Computed values

Within r²SCAN+rVV10, the AgAlSe2(101)/Bi2O2Se(112) interface is found to have a work of separation per unit area of 0.60 J m-2, a minimum interfacial distance of 2.37 angstrom and an interface dipole potential step ΔV of 0.96 eV.
Zn(0001)/KTaO3(110) was studied in r²SCAN+rVV10 (remark: this method failed a lab check: a work of adhesion's change between two substrates), where its interface separation energy equals 0.55 J m-2, its W_adh (upper limit 2 × metal surface energy) equals 0.55 J m-2 and its angle of contact equals 93 °.